Simulation summary

Within r²SCAN, Ba2WMoO8 (I-4) is found to have a mean on site force constant (Ba) of 95 N/m, a mean on site force constant (W) of 1044 N/m, a mean on site force constant (Mo) of 953 N/m and a mean on site force constant (O) of 250 N/m.